First-principles data

| Crystal | Space group | System | Functional | Remark | Result |
|---|---|---|---|---|---|
| FeIr2Al4 | I4/mmm | - | r2SCAN meta-GGA | - | density of electronic states g(E) within roughly 0.4 eV on either side of the Fermi level 0.284 states/eV per atom |
| AsBaO3 | Fm-3m, no. 225 | - | DFT (PBEsol) | - | ΔEf -2.02 eV atom⁻¹ |
| Ag4Bi2CsLi | P3m1, no. 156 | - | r2SCAN meta-GGA | - | mean atomic volume 28.7 Å³/atom |
| Cu3NiRh | Imm2, no. 44 | in the CoNiCu3 lattice | r2SCAN meta-GGA | - | avg. NN distance rNN 2.458 Å; Rh-site bond length averaged over the 12 nearest neighbours 2.531 Å |
| AuBiSn2 | P4/mmm, no. 123 | - | BLYP | - | density of electronic states g(E) within roughly 0.2 eV on either side of the Fermi level 0.496 states/eV per atom; ⟨vF⟩ 9.149 10⁵ m/s |
| BaGa2Se2Te2 | Cccm | - | SCAN+rVV10 | - | hole eff. mass (directional harmonic avg.) 0.652 m₀ |
| N2YZr | P4/mmm, no. 123 | - | HSE12 | - | theoretical band gap 0.00 eV |
| CrS8TiZr2 | P-3m1, no. 164 | - | PBEsol+SOC | - | density of electronic states g(E) within roughly 0.4 eV on either side of the Fermi level 0.328 states/eV per atom; largest atomic spin magnetic moment 2.554 Bohr magnetons; maximum absolute site-resolved orbital moment m_orb 0.026 Bohr magnetons |
| C8H18N2Te4 | C2/m | +1.5% biaxial strain in the (100) plane | DFT-LDA | - | hole eff. mass (directional harmonic avg.) 1.107 m₀ |
| AlGa2 | I4/mmm | on the lattice of InGa2 | PET-OMat-S (machine-learned potential) | - | C11 30.86 GPa; C12 27.13 GPa; C13 13.73 GPa; C33 27.05 GPa; C44 -63.28 GPa |
| AsGaNi2O6 | R3, no. 146 | in the SbNi2GaO6 lattice | vdW-DF-cx+U | - | theoretical band gap 1.46 eV |
| AlAs2In3Sb2 | Pmm2, no. 25 | - | HSE06 hybrid DFT | - | theoretical band gap 0.56 eV |
| CrMn2O6Zn | R3, no. 146 | - | SOGGA11 | - | largest atomic spin magnetic moment 3.149 Bohr magnetons |
| In2OSr6 | Fm-3m, no. 225 | uniaxial strain ∥ [111]: +1% | MACE-MPA-0 (machine-learned potential) | - | E(ε) − E(0) 0.519 meV per atom; axial stress under uniaxial loading (tensile positive) 0.489 GPa |
| Na2SSe3Ta2 | P3m1, no. 156 | (0001) plane strained biaxially by +2%, remaining dimensions unchanged | GLLB-SC | - | hole eff. mass (directional harmonic avg.) 0.791 m₀ |
| C5H4Br2OS2 | C2/c, no. 15 | P = 4 GPa | GLLB-SC | - | hole eff. mass (directional harmonic avg.) 0.799 m₀ |
| Zr2Hf2S7Se | Cm | at 2 GPa | CAM-B3LYP | - | theoretical Eg (direct) 3.602 eV |
| CsHg2Sb2Tl | P-3m1, no. 164 | - | MACE-MPA-0 (machine-learned potential) | - | isotropic shear modulus μ (Hill approximation) 10.74 GPa; Hill-averaged Young's modulus 27.38 GPa; C11 50.52 GPa; C12 24.38 GPa; C13 11.96 GPa; C33 17.77 GPa |
| O6Pt2Sn | C2/m, no. 12 | under +4.5% shear between [001] and [010] | HSE06+D3 | - | theoretical band gap 3.28 eV |
| lead(II,IV) oxide | Pbam, no. 55 | uniaxial strain ∥ [100]: +1% | HSEsol+SOC | - | electron band mass 0.45 m₀ |
| O6TeW | P2/m, no. 10 | - | DFT (PBEsol) | - | electron band mass 0.46 m₀ |
| SnTi2 | P6_3/mmc, no. 194 | - | DFT (PBEsol) | doubtful: the average over energy may be far from the value at the Fermi level itself, and can even change the other way | density of electronic states g(E) within roughly 0.2 eV on either side of the Fermi level 0.604 states/eV per atom |
| SrNiO2 | P4/mmm | - | DFT (PBEsol) | - | net magnetization 0.14 Bohr magnetons per atom |
| AuIn4Ni2 | R-3m, no. 166 | - | SevenNet-0 (machine-learned potential) | without LO-TO splitting | top zone-centre optical mode 177 cm-1 |
| Mo6P4Zr | P-6m2, no. 187 | - | WC | - | density of electronic states g(E) within roughly 0.4 eV on either side of the Fermi level 0.715 states/eV per atom |
| Ba3Ni4O8Sr | Imm2, no. 44 | uniaxially strained by +1% along [001], zero transverse strain | rigid-ion Morse (force field) | doubtful: it relaxed to a cell whose proportions differ from the given one's by over 8% | E(ε) − E(0) 0.499 meV per atom; axial stress under uniaxial loading (tensile positive) 0.945 GPa |
| FeGe2Mg6 | P-62m, no. 189 | - | DFT (PBEsol) | - | density of electronic states g(E) within roughly 0.2 eV on either side of the Fermi level 0.375 states/eV per atom; spin polarization P close to the Fermi level -16.34 %; largest atomic spin magnetic moment 1.925 Bohr magnetons |
| Al4Cr3Mg4 | Cm, no. 8 | - | r2SCAN meta-GGA | - | ΔEf 0.05 eV atom⁻¹ |
| infinite-layer CuO2Sr | P4/mmm, no. 123 | - | DFT (PBEsol) | - | elastic Debye temperature θD 490.8 K |
| B4Mo3Pt | Pmmm, no. 47 | - | r2SCAN meta-GGA | - | density 10.48 g/cc; avg. NN distance rNN 2.069 Å; lattice parameter a 3.070 Å; lattice constant b 3.191 Å; lattice parameter c 8.511 Å; mean distance between the Mo site and its first-shell neighbors 2.353 Å |
| ScV2 | P6/mmm, no. 191 | (0001) biaxial strain, ε = +1% | PBEsol+DMFT | - | maximum dynamically screened moment of a d shell in the paramagnetic state 0.370 Bohr magnetons; maximum equal-time d-shell moment 2.000 Bohr magnetons; quasi-particle mass in units of the bare band mass 1.353 |
| AgC2Rb | P4/mmm, no. 123 | - | SOGGA11 | doubtful: it relaxed to a cell whose proportions differ from the given one's by over 8% | ΔEf 0.30 eV atom⁻¹ |